Computed values

Within DFT (r2SCAN), hexagonal Li-Pd-Cu compound Li<sub>3</sub>PdCu<sub>3</sub> (P6<sub>3</sub>/m) is found to have a shear modulus of 28 GPa and a Young's modulus of 73 GPa.

Within DFT (r2SCAN), barite (barium sulfate) is found to have a magnetic moment of 0.0 μB/atom.

orthorhombic Y-Al compound Y<sub>3</sub>Al<sub>4</sub> (Immm) was studied in DFT (r2SCAN) (remark: the magnetic order is undecided), where its largest atomic moment equals 0.19 μB, its magnetisation equals 0.07 T, its size of the spin polarisation at Fermi level equals 22 % and its lead of parallel spins over the best other order equals 1 meV per magnetic atom.

Within r2SCAN+U, for its lowest face, triclinic nickel metavanadate (P-1) is found to have a surface energy of 0.52 J/m² and an ionisation energy of the face of 7.80 eV.

monoclinic Fe-Ni compound Fe<sub>5</sub>Ni<sub>2</sub> (C2/m) was studied in DFT (r2SCAN), where its magnetic moment equals 2.2 μB/atom.

Within HSEsol, monoclinic Mg<sub>8</sub>Sn<sub>8</sub>Sb<sub>15</sub>P (C2) is found to have a volume of 33 Å³/atom.

CaBi2O6 (P-31m) was studied in r2SCAN (on a learned potential's structures, which DFT didn't relax again where its forces were small, with any size correction from that potential's own relaxations), where its migration barrier for O by vacancies in all three directions equals 1.38 eV.

orthorhombic nickel titanium telluride (NiTiTe<sub>2</sub>) (Pmna) was studied in r2SCAN+rVV10, where its magnetic moment equals 0.0 μB/atom.